RPBE//rev-vdW-DF2 run on Mo(C6H6)(CO)* on Mo(110) (remark: the same calculation in rev-vdW-DF2 missed its lab check; close to its periodic image, so may depend on the cell's size) finished: E_form using solid Mo and CH4, H2O and H2 gases as references = 7.97 eV